Computed values

| crystal | space group | system | method | result |
|---|---|---|---|---|
| Ca2Au3Zn4Sn | C222 | Pd substituting for Au (8-fold site), 1 in 9 | r²SCAN | a-axis lattice constant 5.995 Å; lattice parameter b 5.971 Å; lattice parameter c 11.33 Å; average nearest-neighbor distance at the 8-coordinate dopant site 2.789 Å; change in average atomic volume -0.938 % |
| CoNi | P2/m | - | PET-OMat-S (machine-learned potential) | atomic volume 11 Å^3/atom |
| Mg2Cd2S3Te | P3m1 | (11-20) surface, 10.5 Å film | PET-OMat-S (machine-learned potential) | E_surf 0.3 J m⁻² |
| CuKTe | - | film with its surfaces parallel to the (11-20) planes, ~11 Å thick, indexed on the ordered crystal's axes, outermost K replaced by Rb | HISS | IP 4.4 eV |